Calculated properties

NaGaSiO4 (space group P63); r2SCAN shifted to the HSE06 gap; refractive index at long wavelengths 1.58; electronic permittivity 2.49; refractive index at 589 nm 1.59; birefringence at long wavelengths 0.017; birefringence at 589 nm 0.017; Abbe number 63